Calculated properties

| formula | space group | theory | remark | result |
|---|---|---|---|---|
| Pt2LaB | P6222 | r2SCAN+SOC | The undoped crystal's own electrons and holes change the coefficient by 10 μV/K or more up to 10²¹ per cm³ at 300 K, up to 10²¹ at 600 K and up to 10²¹ at 900 K, and the second set's often at heavier doping and lower temperature too. Those values, of which some even have their sign reversed, hang on the overlap, and on giving electrons and holes the same relaxation time. r2SCAN can close a real gap. HSE06 gives these bands no gap | intrinsic σ/τ at 300 K 120 ×10¹⁸ per Ω m s; intrinsic σ/τ at 600 K 120 ×10¹⁸ per Ω m s; intrinsic σ/τ at 900 K 120 ×10¹⁸ per Ω m s |
| β-tin(II) selenide | - | HSE06+SOC | - | intrinsic c-axis conductivity per unit relaxation time (σc/τ) at T = 300 K 0.00033 ×10¹⁸ per Ω m s; intrinsic c-axis conductivity per unit relaxation time (σc/τ) at T = 600 K 0.070 ×10¹⁸ per Ω m s; intrinsic c-axis conductivity per unit relaxation time (σc/τ) at T = 900 K 0.58 ×10¹⁸ per Ω m s |